First-principles data

| Formula | Space group | System | Method | Remark | Result |
|---|---|---|---|---|---|
| HfZrO<sub>4</sub> (HZO) | Pc | Hf-site Mg (Mg<sub>Hf</sub>), polar orthorhombic phase, Hf and Zr in alternate (001) planes, charge -2, C1 symmetry, atom: the defect's Mg, with 7 O as neighbours | r²SCAN | - | on-site force constant (stiffest axis, with all other atoms held) 8.62 eV/Å²; on-site force constant (middle axis, with all other atoms held) 6.63 eV/Å²; on-site force constant (softest axis, with all other atoms held) 5.59 eV/Å² |
| α-Al2O3 | R-3c | Be on Al's site, charge +2, C3 symmetry, atom: the defect's Be, with 3 O as neighbours | r²SCAN | the ground state's spin is unsure | on-site force constant (stiffest axis, with all other atoms held) 20.7 eV/Å²; on-site force constant (middle axis, with all other atoms held) 20.5 eV/Å²; on-site force constant (softest axis, with all other atoms held) 5.89 eV/Å² |
| wurtzite AlN | P63mc | Be on Al's site next to S on N's site, charge +1, Cs symmetry, atom: the defect's Be, with 2 N and 1 S as neighbours | r²SCAN | - | on-site force constant (stiffest axis, with all other atoms held) 21.4 eV/Å²; on-site force constant (middle axis, with all other atoms held) 13.5 eV/Å²; on-site force constant (softest axis, with all other atoms held) 4.84 eV/Å² |
| monoclinic zirconia | P2<sub>1</sub>/c | Zr-site Al paired with O-site C (Al<sub>Zr</sub>–C<sub>O</sub>), charge +2, at a 3-fold site of O, C1 symmetry, atom: the defect's C, with 2 O, 1 Al and 1 Zr as neighbours | r²SCAN | - | on-site force constant (stiffest axis, with all other atoms held) 43.9 eV/Å²; on-site force constant (middle axis, with all other atoms held) 30.8 eV/Å²; on-site force constant (softest axis, with all other atoms held) 10.5 eV/Å² |
| 4H-silicon carbide | P6<sub>3</sub>mc | C self-interstitial paired with interstitial F (C<sub>i</sub>–F<sub>i</sub>), 4H polytype, charge -2, Cs symmetry, atom: the defect's F, with 4 Si and 6 C as neighbours | r²SCAN | further local modes may be missing | on-site force constant (stiffest axis, with all other atoms held) 16.5 eV/Å²; on-site force constant (middle axis, with all other atoms held) 13.7 eV/Å²; on-site force constant (softest axis, with all other atoms held) 9.95 eV/Å² |
| cubic MgO (magnesium oxide) | Fm-3m | Mg-site Na paired with interstitial H (Na<sub>Mg</sub>–H<sub>i</sub>), charge 0, Cs symmetry, atom: the defect's H, with 1 O, 1 Na and 2 Mg as neighbours | r²SCAN | - | on-site force constant (stiffest axis, with all other atoms held) 45.5 eV/Å²; on-site force constant (middle axis, with all other atoms held) 4.83 eV/Å²; on-site force constant (softest axis, with all other atoms held) 2.63 eV/Å²; harmonic zero-point energy with H less that with D 96 meV |